Calculated properties

GGA-PBE predicts that La2ScAlO6 (P4/mmm) (remark: doubtful: it includes the strain energy of another functional's geometry) has a heat of formation of -3.23 eV atom⁻¹.

PET-OMat-S (machine-learned potential) predicts that orthorhombic Ni$_{5}$AuZn$_{6}$ (Pmmm) has a heat of formation of -0.24 eV atom⁻¹.

GGA-PBEsol gives orthorhombic Sr$_{2}$ZrTiO$_{6}$ (Pmm2) a heat of formation of -3.31 eV atom⁻¹.

PET-OMat-S (machine-learned potential) predicts that Cr2AlNbTe6 (R3) has a heat of formation of -0.27 eV atom⁻¹.

MACE-MPA-0 (machine-learned potential) predicts that trigonal TaTiC (P$\bar{3}$m1) has a heat of formation of -0.64 eV atom⁻¹.

GGA-PBEsol gives tetragonal Mn$_{2}$CuZn (P4/mmm) a heat of formation of 0.15 eV atom⁻¹.

MACE-MPA-0 (machine-learned potential) predicts that NiRh2 (I4/mmm) has a heat of formation of 0.04 eV atom⁻¹.

MACE-MPA-0 (machine-learned potential) gives tetragonal B$_{2}$AlN$_{3}$ (I$\bar{4}$m2) a heat of formation of -1.03 eV atom⁻¹.

GGA-PBEsol predicts that spinel Y2CdSe4 (Fd-3m) has a heat of formation of -1.50 eV atom⁻¹.

LDA gives AuGaSe2 (P-3m1) (remark: doubtful: it includes the strain energy of another functional's geometry) a heat of formation of -0.08 eV atom⁻¹.

MACE-MPA-0 (machine-learned potential) gives triclinic In$_{2}$Ga$_{4}$ScAlO$_{12}$ (P1) (remark: doubtful: it relaxed to a cell whose proportions differ from the given one's by over 8%) a heat of formation of -2.19 eV atom⁻¹.

GGA-PBE predicts that monoclinic CuAg$_{2}$TeS$_{3}$I (Cm) has a heat of formation of -0.10 eV atom⁻¹.

r²SCAN predicts that tetragonal Ba$_{3}$HfSn$_{2}$O$_{9}$ (P4/mmm) has a heat of formation of -2.87 eV atom⁻¹.

PBE+D3(BJ) gives tetragonal Li$_{3}$Cl$_{2}$F (I4/mmm) (remark: doubtful: it includes the strain energy of another functional's geometry) a heat of formation of -2.25 eV atom⁻¹.

GGA-PBEsol predicts that trigonal Ba$_{3}$Hf$_{2}$SnO$_{9}$ (P$\bar{3}$m1) has a heat of formation of -3.11 eV atom⁻¹.

GGA-PBE gives Rb3CuO2 (R-3c) a heat of formation of -1.00 eV atom⁻¹.

LDA predicts that WMoO4 (Cmmm) (remark: doubtful: it includes the strain energy of another functional's geometry) has a heat of formation of -2.27 eV atom⁻¹.

PET-OMAD-S (machine-learned potential) gives orthorhombic ordered Ta$_{0.25}$Nb$_{0.75}$N (Pmm2) a heat of formation of -1.29 eV atom⁻¹.

r²SCAN gives tetragonal InGa$_{2}$Sb$_{3}$ (I$\bar{4}$m2) (remark: doubtful: it includes the strain energy of another functional's geometry) a heat of formation of -0.23 eV atom⁻¹.

r²SCAN gives Sr2HfNbO6 (P4/mmm) (remark: doubtful: it includes the strain energy of another functional's geometry) a heat of formation of -3.35 eV atom⁻¹.

GGA-PBE gives tetragonal Mn$_{3}$NiN (P$\bar{4}$m2) (remark: doubtful) a heat of formation of -0.18 eV atom⁻¹.

LDA gives orthorhombic Ru$_{2}$PtPd$_{2}$Ni$_{3}$ (Pmm2) (remark: doubtful: it includes the strain energy of another functional's geometry) a heat of formation of 0.18 eV atom⁻¹.

r²SCAN predicts that orthorhombic ordered Nb$_{0.5}$Ta$_{0.5}$Si$_{2}$ (Pmma) (remark: doubtful: it includes the strain energy of another functional's geometry) has a heat of formation of -0.31 eV atom⁻¹.

MACE-MPA-0 (machine-learned potential) predicts that tetragonal Zr$_{4}$CoHg (I422) has a heat of formation of -0.08 eV atom⁻¹.